DFT results

We ran r2SCAN meta-GGA on BaAgSb in P-6m2 and found that its length of lattice vector a is 4.848 Å and its lattice parameter c is 14.10 Å.
When a neutral vacancy on the cobalt sublattice (V$_{\mathrm{Co}}$) (15-fold site) in Co$_{5}$Si$_{3}$ in P6$_{3}$/mcm, hexagonal (32-atom host supercell) is calculated with DFT-LDA, the density of states within about 0.4 eV of the Fermi energy is 1.010 states/eV per atom, the spin polarization near the Fermi level is -24.33 %, the net μ$_{spin}$ per cell is 6.896 μB and the largest atomic spin magnetic moment is 0.589 μB.
We ran PET-OMAD-S (machine-learned potential) on a (110)-oriented CuGaHfPd surface in F$\bar{4}$3m, cubic (4.4 Å thick film) and found that its γ$_{surf}$ is 1.56 J/m^2.
We ran HSE12 on a neutral gallium-on-manganese antisite defect (Ga$_{\mathrm{Mn}}$) in FeGaMn$_{6}$N$_{2}$ in Fm$\bar{3}$m, cubic (40-atom host supercell) and found that its net μ$_{spin}$ per cell is 95.55 μB and its largest atomic spin magnetic moment is 3.606 μB.